Computed values

- Pd3IrGe4 (C2/m): HSE theoretical Eg 0.00 eV
- orthorhombic HgO, -2.4% biaxial strain in the (010) plane: LMBJ (remark: doubtful: the result may have an error that comes from the set-up or the analysis) mh* (harmonic average over directions) 2.610 m_e
- Zn4CdSe3Te2 (Cm, No. 8), +1.6% biaxial strain in the (001) plane, other dimensions held: HSE theoretical Eg 1.57 eV
- SnGePb10 (P3m1): HSE theoretical Eg 0.00 eV
- AlInTeO2 (Cm, No. 8): HSE12s electronic density of states near the Fermi level (within about 0.2 eV) 0.094 states/eV per atom
- AlRh7 (Fm-3m, No. 225), -2.25% biaxial strain in the (001) plane: BEEF-vdW average volume per atom 13.9 Å³ per atom
- RbCeS2 (R-3m), +6.75% shear strain between [11-20] and [0001]: LDA (VWN) net spin moment 0.25 Bohr magnetons per atom
- OsCaBa2O6 (I4/m, No. 87): r²SCAN (remark: not the ground state) formation energy -2.53 eV/atom
- B7N3P3As (Imm2, No. 44), at 8 GPa: GFN1-xTB (tight binding) average volume per atom 9.1 Å³ per atom
- Zr4Pt7Ge6 (Im-3m): r²SCAN electronic density of states near the Fermi level (within about 0.4 eV) 0.700 states/eV per atom
- GaZnPt2Ca (P4/nmm, No. 129): r²SCAN theoretical Eg 0.00 eV
- Ba4NiBiO8 (Cmmm): AM05 electronic density of states near the Fermi level (within about 0.4 eV) 0.346 states/eV per atom
- RbClF6 (R-3m, No. 166): SevenNet-0 (machine-learned potential) (remark: doubtful: it relaxed to a cell whose proportions differ from the given one's by over 8%) lowest zone-centre optic mode frequency (negative when imaginary) -42.49 cm-1
- Li2ZnSiSe2Te2 (C2): GGA-PBEsol polycrystalline shear wave velocity 1.782 km/s, Debye temperature derived from elastic moduli 203.6 K
- Ni4TiZrTe6 (Pm, No. 6): rev-vdW-DF2 electronic density of states near the Fermi level (within about 0.4 eV) 0.811 states/eV per atom
- Al7GaP2As6 (Pm, No. 6), -1% biaxial strain in the (100) plane: GGA-PBEsol mh* (harmonic average over directions) 0.260 m_e, energy difference ΔE with respect to the unstrained lattice 1.913 meV atom⁻¹, average in-plane stress (tensile positive) -1.362 GPa